Computed values

Q: What does r2SCAN+rVV10 give for a gain peak (mostly the O-H stretch of hydrogen-bonded OH bonded to Si) in the infrared difference spectrum (after less before, reacting groups only, field normal to the surface, 20 cm-1 line width) of the step O-H* + O-Si(nPr)Cl2* → (O)2Si(nPr)Cl* + HCl (earlier: Si(nPr)Cl3 binds at O-H and loses Cl as HCl) on amorphous SiO2 with 4.1 OH per nm² (1.5 nm² cell) (remark: not checked against measurements; one small patch, and a learned potential made the glass; the product may have lower forms)?
A: The IR intensity gain per cell, expressed as a single line of equal peak height is 5.7 km/mol.

Task: estimate the rev-vdW-DF2//r2SCAN+rVV10 result for the reaction PH2* → PH* + H* (decomposition of an adsorbed fragment; the group's H moves to a surface Si atom that is three or more bonds from its site, and its P atom bonds to a surface Si atom that is bonded to its site) at two neighbouring rebonded atoms at a step's foot (Si-PH2 and Si-H) on otherwise clean, 2×1-reconstructed (001) face of silicon with rebonded steps of type SB (surface cell area 4.73 nm²) (remark: r2SCAN+rVV10 missed its lab check on barriers; a bare dimer is flat rather than buckled in some state; a spin crossing wasn't calculated; its electronic state is in doubt; the steps were kept buckled, though a level form with spins is lower in some methods).
Answer: activation energy 1.09 eV and activation energy of the reverse reaction 1.46 eV